Q: What does PET-OMat-S (machine-learned potential) give for In<sub>2</sub>Zn<sub>2</sub>LuY<sub>3</sub> in P-4m2, no. 115?
A: The energy of formation is -0.43 eV per atom.

Q: What does PBEsol give for AuTi<sub>4</sub>AsO<sub>2</sub> in P-6m2, no. 187?
A: The energy of formation is -1.58 eV per atom.

Task: estimate the WC result for HfMg<sub>4</sub>Ge<sub>3</sub>O<sub>12</sub> in P-1, no. 2 (remark: doubtful: it includes the strain energy of another functional's geometry).
Answer: energy of formation -2.41 eV per atom

Q: What does LDA give for AgHg2AlO4 in I-42m?
A: The energy of formation is -1.45 eV per atom.

Task: estimate the r2SCAN+D3(BJ)-ATM result for LuAlSi2O7 in C2.
Answer: energy of formation -3.32 eV per atom

Q: What does LDA give for TaZr<sub>5</sub>C<sub>2</sub>N<sub>4</sub> in P-6m2, no. 187 (remark: doubtful: it includes the strain energy of another functional's geometry)?
A: The energy of formation is -1.57 eV per atom.

Q: What does PBEsol give for AgLaMg<sub>2</sub>F<sub>8</sub> in I4/mmm, no. 139?
A: The energy of formation is -3.13 eV per atom.

Task: estimate the HSE06 result for PtMo<sub>3</sub>GeSi<sub>3</sub> in P4mm, no. 99.
Answer: energy of formation -0.12 eV per atom

Task: estimate the rVV10 result for ordered TiMoSe<sub>2.5</sub>Te<sub>1.5</sub> in P3m1, no. 156.
Answer: energy of formation -0.59 eV per atom

Task: estimate the RPA@r2SCAN result for PdMoV in P4/nmm, no. 129.
Answer: energy of formation -0.18 eV per atom

Task: estimate the TM result for ordered PbBeS<sub>0.5</sub>Se<sub>1.5</sub> in P3m1, no. 156.
Answer: energy of formation -0.47 eV per atom

Task: estimate the SOGGA result for kesterite copper cadmium germanium selenide.
Answer: energy of formation -0.27 eV per atom